## trigonal AlInSc₂N₄ (#156), using the Sc₂GaAlN₄ cell parameters
DFT (PBEsol) results
calculated band gap: 2.00 eV

## rhombohedral AlCdSbSe (#160), -3.6% (0001) biaxial strain, out-of-plane dimension fixed
TASK results
calculated band gap: 1.63 eV

## monoclinic BiVO₅ (#15), +1.5% (001) biaxial strain, out-of-plane dimension fixed
hybrid DFT (HSE06) results
calculated band gap: 2.13 eV

## rhombohedral NiFe₂Mn (#166)
BEEF-vdW results
calculated band gap: 0.00 eV

## orthorhombic BaSeI (#71)
TPSS results
calculated band gap: 2.33 eV

## hexagonal AlNi₂Sc (#194)
PBEsol+DMFT results
calculated band gap: 0.00 eV

## orthorhombic GaNi₂Ti₂ (#65)
DFT (r2SCAN) results
calculated band gap: 0.00 eV

## GaAs, +2% (110) biaxial strain, out-of-plane dimension fixed
hybrid DFT (HSE06) results
calculated band gap: 0.96 eV
lab value: unstrained GaAs (cubic, F-43m): band gap = 1.4 eV (298 K)

## hexagonal perovskite NiBaO₃, +3% (0001) biaxial strain, out-of-plane dimension fixed
r2SCAN50 results
calculated band gap: 6.13 eV

## monoclinic SnBr₂ (#12)
hybrid DFT (HSE06) results
calculated band gap: 2.50 eV
lab value: SnBr2 (Pnma): band gap = 3.4 eV

## trigonal In₂Mg₂CaBa (#164)
hybrid DFT (HSE06) results
calculated band gap: 0.00 eV

## K3RbAg2Sb2 (Pm)
r2SCAN+D4 results
calculated band gap: 1.41 eV